First-principles data

According to scalar-relativistic Hartree-Fock, an isolated Li⁰–Ta⁰ atom pair (lowest state found, head-on (180° c.m. scattering), c.m. energies) (remark: not checked against measurements) has a classical turning point at 300 eV of 0.533 angstrom, a classical turning point at 1000 eV of 0.347 angstrom and a classical turning point at 3000 eV of 0.2182 angstrom. At the scalar-relativistic ωB97M-V level, an isolated Rh⁰–W⁰ atom pair (lowest state found, head-on (180° c.m. scattering), c.m. energies) (remark: not checked against measurements; lacks spin-orbit coupling, which matters here) shows a classical turning point at 1 eV of 1.716 angstrom, a classical turning point at 3 eV of 1.661 angstrom, a classical turning point at 10 eV of 1.541 angstrom, a classical turning point at 30 eV of 1.378 angstrom and a classical turning point at 100 eV of 1.160 angstrom. At the scalar-relativistic PBE0 level, an isolated N⁰–Si⁰ atom pair (lowest state found, head-on (180° c.m. scattering), c.m. energies) (remark: not checked against measurements) shows a classical turning point at 1 eV of 1.222 angstrom, a classical turning point at 3 eV of 1.182 angstrom, a classical turning point at 10 eV of 1.086 angstrom, a classical turning point at 30 eV of 0.939 angstrom, a classical turning point at 100 eV of 0.698 angstrom and a classical turning point at 300 eV of 0.4822 angstrom. According to scalar-relativistic MP2, an isolated pair of neutral F and Ta atoms (lowest electronic state found, head-on collision, by centre-of-mass energy) (remark: not checked against measurements; lacks spin-orbit coupling, which matters here) has a classical turning point at 1 eV of 1.371 angstrom, a classical turning point at 3 eV of 1.334 angstrom, a classical turning point at 10 eV of 1.242 angstrom, a classical turning point at 30 eV of 1.096 angstrom and a classical turning point at 100 eV of 0.885 angstrom. According to scalar-relativistic Hartree-Fock, an isolated pair of neutral Ag and Re atoms (lowest electronic state found, head-on collision, by centre-of-mass energy) (remark: not checked against measurements; lacks spin-orbit coupling, which matters here) has a classical turning point at 1 eV of 2.309 angstrom, a classical turning point at 3 eV of 2.098 angstrom, a classical turning point at 10 eV of 1.807 angstrom, a classical turning point at 30 eV of 1.522 angstrom and a classical turning point at 100 eV of 1.213 angstrom. According to scalar-relativistic Hartree-Fock, an isolated pair of neutral B and Tl atoms (lowest electronic state found, head-on collision, by centre-of-mass energy) (remark: not checked against measurements) has a classical turning point at 300 eV of 0.650 angstrom, a classical turning point at 1000 eV of 0.4349 angstrom and a classical turning point at 3000 eV of 0.2838 angstrom. At the scalar-relativistic Hartree-Fock level, an isolated pair of neutral Al and Br atoms (lowest electronic state found, head-on collision, by centre-of-mass energy) (remark: not checked against measurements) shows a classical turning point at 1000 eV of 0.4899 angstrom and a classical turning point at 3000 eV of 0.3208 angstrom. According to scalar-relativistic CCSD(T), an isolated pair of neutral Ti and Cr atoms (lowest electronic state found, head-on collision, by centre-of-mass energy) (remark: not checked against measurements; less sure, as one determinant describes the pair poorly) has a classical turning point at 1 eV of 1.541 angstrom and a classical turning point at 3 eV of 1.434 angstrom.